Calculated properties

1. the aqueous half-reaction [Cr(OH)2(H2O)4]⁺ + H⁺ + e⁻ ⇌ [Cr(OH)(H2O)4]⁺ + H2O: ωB97M-V/C-PCM//B3LYP-D4 with no outer waters (remark: the same calculation in ωB97M-V/SMD missed its lab check) standard-state reduction potential referenced to SHE -0.09 V
2. reaction CH3CHCH2* + O* → CH2CHCH2* + OH* on the Cu(111) surface: optB88-vdW//rev-vdW-DF2 (remark: the same calculation in rev-vdW-DF2 missed its lab check; a lower minimum lies just before the saddle) E_TS − E_IS, with the reactants adsorbed separately as the initial state 0.45 eV
3. trimethylsilylated α-cristobalite SiO2(101) (2.4 OSiMe3/nm², 2.4 OH/nm²), surface C atom (bonded to 3 H, and to C of the adsorbate; 1.4 Å below the adsorbate-free surface's top heavy atom) beside reacted HCOOH (turned into C2H5O2 (with CH3 from the slab, on Si)), θ = 0.61 nm⁻²: r2SCAN on r2SCAN+rVV10 geometries (remark: one of several forms of this termination; other products may be lower) net Bader charge of the carbon atom in the ground state 0.04 e, Q_Bader of C (final state, incl. core-hole charge) -1.10 e
4. third intermediate in the aqueous cleavage of the Si-O bond of Si(OSiH3)(OH)2-OSiH3 (a cluster model of SiO2) by HF with H3O⁺, 3 further explicit waters, etchant at 1 mol/L, its parts already together, associative path; at this point: adduct: B3LYP-D4/C-PCM internuclear distance of the scissile Si–O bond to the leaving group 1.905 angstrom, new-bond length d(Si–F) 1.689 angstrom, bond angle between the newly attached and departing groups 178 °
5. otherwise H-passivated Si(001)-2×1 surface with rebonded SB steps, reaction C2H2(g) → C2H2* (addition to dangling bonds; one C atom bonds to each site) at the two atoms of the upper terrace's last dimer (bare Si and bare Si), A = 4.73 nm² per surface cell: rev-vdW-DF2//r2SCAN+rVV10 (remark: not checked against measurements; one of the step's bonds has already formed) E_ads of the unreacted molecule (negative = bound) -0.51 eV
6. gas-phase reaction Ta(NMe2)3 → Ta(NMe2)2 + NMe2: a collision-limit estimate on ωB97M-V//PBE0-D3(BJ) (remark: not checked against measurements) log10 k_∞ (s⁻¹), upper bound, 200 °C -19.5, log10 k_∞ (s⁻¹), upper bound, 300 °C -12.6, log10 k_∞ (s⁻¹), upper bound, 400 °C -7.9
7. Ga-Zn-O in the amorphous phase (Ga:Zn at. ratio 5:1), Zn atom (bonded to 4 O; 2.92 Å from the defect) at an O vacancy (charge +2; the missing O was bonded to 1 Ga and 2 Zn; nearest metals Ga at 2.3 Å, Zn at 2.9 Å, Ga at 2.9 Å, Zn at 2.9 Å and Ga at 3.3 Å): LAK on r2SCAN geometries (remark: such values missed their lab check; a learned potential made the glass; the sign means little, as η is near 1) nuclear quadrupole coupling constant C_Q of ⁶⁷Zn -23.4 MHz
8. SiH4 on the bare (11-20) face of 4H-SiC, undissociated, 0.93 molecules/nm²: ωB97M-V//r2SCAN+rVV10 (remark: the same calculation in r2SCAN+rVV10 missed its lab check; at best metastable, as a reacted form is lower in r2SCAN+rVV10) E_ad (negative values indicate attraction to the surface) -0.66 eV
9. titanium silicide (TiSi2) (Fddd, orthorhombic), randomly distributed O interstitials, mean over directions with stationary atoms, 11.9 defects for every 100 sites of the host lattice: PBEsol + Kubo-Greenwood (remark: not checked against measurements; the interstitials may not be on their most stable site; another site could change it twofold or more; not fully relaxed) ρ_res 215 μΩ cm, ρ_res/c (c = defect concentration) 18 μΩ cm per % of sites
10. chlorine atom replacing sulfur in a free-standing GaS monolayer: dielectric-dependent range-separated hybrid r2SCAN thermodynamically stable charge state with the Fermi level at mid-gap 1 e, most positive thermodynamically stable charge 1 e, lowest accessible stable charge state q -1 e
11. gaseous ReS⁺, cation of: rhenium monosulfide: ωB97M-V//ωB97X-D3(BJ) lowest-energy spin multiplicity 5
12. amorphous InGaZnO4 (cooled at 270 K/ps), Zn atom (bonded to 3 O; to 4 O without the defect; 2.58 Å from the defect) at an O vacancy (charge 0; the missing O was bonded to 1 In, 1 Ga and 2 Zn; nearest metals Ga at 1.7 Å, In at 1.8 Å, Zn at 2.5 Å, Zn at 2.6 Å and Ga at 3.4 Å): LAK on r2SCAN geometries (remark: such values missed their lab check; a learned potential made the glass) nuclear quadrupole coupling constant C_Q of ⁶⁷Zn 58.9 MHz
13. clean Rh(111), N atom (in H3NSi3; bonded to 3 Si, and to Rh of the surface) of reacted trisilylamine (split into H3NSi3 (on Rh) and 6 × H (on Rh)), θ = 1.01 nm⁻²: r2SCAN ΔSCF on r2SCAN+rVV10 geometries (remark: its lab check passed, but had no case like this; other products may be lower) N 1s binding energy (referenced to the Fermi level, calibrated to one measured line) 397.03 eV
14. monoclinic HfO2 (P21/c), Ti on Hf's site next to a vacancy of O, charge +1, spin 1/2, on the O site with 3 Hf at a mean 2.08 Å, about C1 symmetry, nucleus: O with 1 Ti at 1.96 Å and 2 Hf at 2.09 to 2.15 Å, 1.96 Å from the atom with the most spin: PBEsol on HSE06 geometries Fermi contact hyperfine coupling a_iso of ¹⁷O 3.90 MHz, anisotropic ¹⁷O hyperfine coupling constant b (A∥ = a + 2b) -1.79 MHz, ¹⁷O C_Q -1.27 MHz, N↑ − N↓ in the atom's Voronoi cell 0.003 electrons
15. adsorbed Ru monomer on Mo(110) stretched biaxially by 1.5%: r2SCAN+rVV10 (remark: this method missed its lab check on metal adatoms) atomic adsorption energy with respect to the isolated atom (negative means binding) -6.248 eV
16. rutile TiO2 with 1 Si for Ti in 8 formula units, (110) film clamped to the lattice of IrO2, space group Cm, the ideal rutile cell's axes a ≤ b: PBEsol on r2SCAN+rVV10 geometries (remark: not checked against measurements; for one orientation of the dopants) avg. O Born effective charge (BEC, aa component) -2.93 e, average Born dynamical charge of O along b -2.93 e, mean O Born charge Z* parallel to the c axis -2.92 e
17. CaF2 (Fm-3m), interstitial F, in its lowest form at each charge: HSE06 (remark: the supercell may bias an open shell's anisotropy; not checked against measurements) ΔE_f (q = 0) at a hydrostatic volume change ΔV/V_0 = -1.5% 60 meV, ΔE_f (q = 0) at a hydrostatic volume change ΔV/V_0 = +1.5% -58 meV, change in defect formation energy at -2% biaxial strain in the (001) plane, most favorable orientation, charge state 0 112 meV, change in defect formation energy at +2% biaxial strain in the (001) plane, most favorable orientation, charge state 0 -120 meV, strain-induced shift in formation energy for the lowest-energy defect orientation, uniaxial stress along [110], -1% strain, q = 0 2 meV, strain-induced shift in formation energy for the lowest-energy defect orientation, uniaxial stress along [110], +1% strain, q = 0 -28 meV
18. Nb2N (P-31m), neutral Nb vacancy, rich limits set by the pure elements or spontaneous vacancies, ignoring other compounds: optB86b-vdW on r2SCAN geometries (remark: not checked against measurements) Nb-rich formation energy 3.10 eV, N-rich formation energy 1.52 eV
19. tetragonal P42/nmc Hf0.5Zr0.5O2 with Sc substituting 6.25% of the cation sites and charge-compensating vacancies on 1.56% of the O sites, coherent with the (001) plane of the polar phase at -1% biaxial strain, in its own most stable orientation, one SQS supercell (Hf15Zr15Sc2O63): r2SCAN+rVV10 (remark: this method missed its lab check) tr(ε^S)/3 (static, relative) 47.8, static ε_zz at fixed strain, z along the film normal and the fourfold axis normal to z 64.3, lowest principal clamped static permittivity ε^S 18.8, intermediate principal component of the static permittivity tensor (clamped) 58.2, largest eigenvalue of the static dielectric tensor at fixed strain 66.5
20. amorphous 4:2:3 indium-gallium-zinc oxide, O atom (bonded to 1 In and 3 Zn; 3.05 Å from the defect) at an O vacancy holding one H (charge -1; as H on metal; the missing O was bonded to 1 In, 1 Ga and 2 Zn; nearest metals Ga at 1.7 Å, Zn at 2.1 Å, In at 2.5 Å, Zn at 2.9 Å and Zn at 3.5 Å): HSE06 on r2SCAN geometries (remark: such values missed their lab check; a learned potential made the glass; it may ionize in a larger cell; metals trap two of the electrons, and in HSE06 such forms are almost never as stable as charge +1) ¹⁷O quadrupole coupling constant (C_Q) 1.91 MHz
21. intermetallic Zr2Cd (I4/mmm, tetragonal), r2SCAN-optimized geometry: LAK Fermi velocity averaged over the Fermi surface 4.70 ×10⁵ m/s
22. interstitial H near the interfaces of HfO2 on an interfacial SiO2 layer on Si(110), 2.3 Å into the amorphous HfO2 from interface 3, the second interface of SiO2 with HfO2, bonded to 1 O at charge +1, bonded to 3 Hf at charge -1, Fermi level at the VBM of Si, against H2 molecules: r²SCAN (remark: one site in one model; not checked against measurements) formation energy for a defect charge of 0 2.22 eV, formation energy for a defect charge of -1 1.54 eV
23. the gas-phase ion-pair formation e⁻ + MoO2Cl(OH) → MoO2(OH)⁺ + Cl⁻ + e⁻: ωB97M-V//ωB97X-D3(BJ) (remark: not checked against measurements) thermochemical threshold at 0 K 9.64 eV
24. CoSi2, (111) surface, fluorite structure, unreconstructed, terrace ending in a whole Si-Co-Si layer: LDA on rescaled PBEsol geometries (remark: not checked against measurements) E_surf 1.82 J/m²
25. sinoite (Si2ON2), lithium incorporated on the silicon sublattice (Li(Si)): DD-RSH-CAM (remark: the host's gap may be too wide) transition level ε(2−/3−) measured from the VBM 4.10 eV, transition level ε(2−/3−) measured down from the CBM 4.01 eV
26. ferroelectric Pca2_1 Hf0.5Zr0.5O2(001) film sandwiched between Mo(110) electrodes under short-circuit conditions, 4 cation planes thick, ordered alloy, bcc Mo strained to fit the film, abrupt single-domain model, polarization counted from cubic fluorite, at the interface that the polarization points toward: r2SCAN+rVV10 (remark: not checked against measurements; the film reconstructed here) interfacial separation (outermost film cations to first electrode plane) 2.57 angstrom, first-layer buckling of the electrode 0.30 angstrom, QTAIM charge per unit area on the closer half of the electrode 0.40 e/nm², ⟨q_Bader⟩ of the film's outermost O atoms -1.26 e, largest outward offset of the film's O from its terminal cation layer 1.10 angstrom
27. thermal ALD of RuAl on Al-terminated RuAl(100) using Ru3(CO)12 and then Al(C2H5)3, doses: 10 Pa for 2 s then 100 Pa for 10 s, with 5 s purges: a mean-field microkinetic model on r2SCAN+rVV10//rev-vdW-DF2 (worse than guessing on published processes) (remark: this model missed its lab check; growth from the precursor alone may be false; the model has no sink for the precursor's carbon, so any that stays limits growth; no growth of RuAl, with solid C favoured; that may be false, as this functional puts deposition too far uphill; the co-reactant alone keeps depositing its own metal) net Al GPC at 200 °C 0.00 atoms/nm², net Ru GPC at 200 °C 0.00 atoms/nm², net Al GPC at 300 °C 0.00 atoms/nm², net Ru GPC at 300 °C 0.00 atoms/nm²
28. gas-phase dissociation AlCl2(NMe3) → AlCl2 + NMe3: PBE0-D3(BJ)//ωB97X-D3(BJ) (remark: not checked against measurements) bond dissociation energy (BDE) at 0 K 1.41 eV
29. a Si dangling bond (backed by one Ge, one O and one Si) near the interface of SiO2 on Si0.5Ge0.5(001) strained to Si, 0.7 Å into the Si0.5Ge0.5 from interface 2, total charge 0, reaction: Si• + H2O → Si-OH + H: RPBE (remark: one path at one site in one model; the released atom ends up bonded, not free; not checked against measurements) E_TS − E_IS 0.15 eV
30. aqueous cleavage of the Si-O bond of Si(CH2NH2)(OH)2-OSiH3 (a cluster model of a low-k film or a silane's monolayer) by acid hydrolysis with H3O⁺, 3 additional explicit H₂O, etchant at 1 mol L⁻¹, associative reaction path: ωB97M-V/SMD//B3LYP-D4 (remark: this method missed its lab check; the change with temperature is unreliable) free energy of activation ΔG_act (80 °C, max. rise from reactants or any prior minimum) 71.6 kJ/mol, log10 of the per-bond transition state theory rate in s⁻¹ at 80 °C in 1 M etchant 2.3, free energy of activation ΔG_act (160 °C, max. rise from reactants or any prior minimum) 74.5 kJ/mol, log10 of the per-bond transition state theory rate in s⁻¹ at 160 °C in 1 M etchant 4.0
31. Ir(111) surface with a 1/4 ML (2×2) oxygen overlayer in fcc hollow sites, surface Ir atom (bonded to 9 Ir, and to C of the adsorbate; 1.1 Å below the adsorbate-free surface's top heavy atom) beside intact adsorbed CO, θ = 0.98 nm⁻²: r2SCAN+rVV10 smallest bond length d(Ir–Ir) 2.73 angstrom, maximum Ir–Ir bond length 2.84 angstrom, r(Ir_surf–C_ads) 1.84 angstrom
32. the gas-phase dissociative ionization e⁻ + IrCp(thf) → IrCp⁺ + THF + 2 e⁻, thf: tetrahydrofuran: B2GP-PLYP-D3(BJ)//ωB97X-D3(BJ) (remark: not checked against measurements; a ground state's spin is unsure) thermochemical threshold at 0 K 7.66 eV